First-principles data

crystal; symmetry; case; theory; remark; result
B2 RuAl; Pm-3m, cubic; ruthenium on the aluminum site (RuAl); r2SCAN; not checked against measurements; one third of the trace of the isotropic elastic dipole tensor, Tr(P)/3 (positive if the defect expands the lattice) 3.4 eV
MgO; Fm-3m; Pt on Mg's site, in its lowest form at each charge; r2SCAN; "the supercell may bias an open shell's anisotropy; not checked against measurements"; elastic dipole P at charge 0, with P_ij = P δ_ij (positive for expansion of the host) 8.0 eV
zincblende SiGe; -; chromium in an interstitial position (Cr_{i}), ordered alloy, lowest-energy configuration for each charge state; HSE06; not checked against measurements; principal value of the isotropic elastic dipole tensor, P, for q = +1 and E_F = E_VBM (positive = expansive) 6.1 eV
zinc-blende GaP; F-43m; interstitial Cu, in the lowest form on its migration path; r2SCAN; not checked against measurements; principal value of the isotropic elastic dipole tensor, P, for q = +1 and E_F = E_VBM (positive = expansive) 4.9 eV
Si; -; substitutional silver impurity (AgSi), charge-state-specific ground-state geometry; DD-r2SCAN; the spin is unsure; elastic dipole P at charge 0, with P_ij = P δ_ij (positive for expansion of the host) 3.2 eV
Ag; -; substitutional cobalt impurity (CoAg); r2SCAN; the same calculation in PBEsol missed its lab check; one third of the trace of the isotropic elastic dipole tensor, Tr(P)/3 (positive if the defect expands the lattice) -2.9 eV
Pt; -; substitutional cadmium impurity (CdPt); RPBE; the same calculation in PBEsol missed its lab check; one third of the trace of the isotropic elastic dipole tensor, Tr(P)/3 (positive if the defect expands the lattice) 4.8 eV
B2 NiAl; -; nickel-site vanadium; PBEsol; not checked against measurements; one third of the trace of the isotropic elastic dipole tensor, Tr(P)/3 (positive if the defect expands the lattice) 6.4 eV
Rh; -; substitutional silicon impurity (SiRh); r2SCAN; the same calculation in PBEsol missed its lab check; one third of the trace of the isotropic elastic dipole tensor, Tr(P)/3 (positive if the defect expands the lattice) -3.0 eV
Mo; Im-3m; Sb on Mo's site; r2SCAN; the same calculation in PBEsol missed its lab check; one third of the trace of the isotropic elastic dipole tensor, Tr(P)/3 (positive if the defect expands the lattice) 6.2 eV
bcc Ta; -; substitutional molybdenum impurity (MoTa); RPBE; the same calculation in PBEsol missed its lab check; one third of the trace of the isotropic elastic dipole tensor, Tr(P)/3 (positive if the defect expands the lattice) -3.4 eV
Al; -; substitutional copper impurity (CuAl); r2SCAN; the same calculation in PBEsol missed its lab check; one third of the trace of the isotropic elastic dipole tensor, Tr(P)/3 (positive if the defect expands the lattice) -3.1 eV